Simulation summary

According to HSE12, monoclinic HfVO₄ (C2/m) has a calculated energy gap between occupied and unoccupied states of 3.869 eV and a maximum site-projected spin moment of 0.797 μ_B.
At the GW (G₀W₀@r2SCAN) level, Cd substituting for Mo in MoO3-II (P21/m) (1 in 8) shows a calculated energy gap between occupied and unoccupied states of 1.414 eV.
According to HSEsol, Hf2V3Fe (P63/mmc) has a calculated VBM–CBM gap of 0.0 eV.
According to HSE06+SOC, a Co substitutional on Al in monoclinic AgCdAlTe₃ (Cm) (1/6 substitution) (remark: doubtful: the cells may be in different spin or electronic states, so their differences needn't come from the stated change) has a calculated width of the largest electronic gap close to EF of 0.871 eV.
According to r2SCAN, a film with its surfaces parallel to the (001) planes of YRuSn₂ (with a thickness of about 11 Å, orientation given in the ordered crystal's own axes) has a work function φ of 4.1 eV.
According to PBEsol, the (0 1 0) surface of orthorhombic ordered Zr₀.₅Ti₁.₅N (Amm2) (d_slab = 6.9 Å) has an electronic density of states near the Fermi level (within about 0.2 eV) of 0.845 states/eV per atom.
At the r2SCAN level, Mo substituting for Sn in A15 Nb3Sn (Pm-3n) (1 in 8) shows a ΔE_sub of 0.4 eV.
At the vdW-DF3-opt1 level, Bi substituting for Hf in rock-salt HfC (Fm-3m) (1 in 16) shows an electronic density of states near the Fermi level (within about 0.4 eV) of 0.228 states/eV per atom.
At the revTPSS level, cubic LaRh₄Hg (F4̄3m) shows a calculated VBM–CBM gap of 0.0 eV.
According to HISS, cubic RuSeTe (P2₁3) has a calculated VBM–CBM gap of 1.6 eV.
At the PBEsol level, orthorhombic Ta₄NbV₃W₄Mo₄ (Amm2) shows an E_f of -0.1 eV/atom.
According to MS-PBEl, the (100) surface of RbNa2SbO4 (I-42m) (11.9 Å film) (remark: doubtful: it includes the strain energy of another functional's geometry) has a surface energy per unit area of 0.4 J m⁻².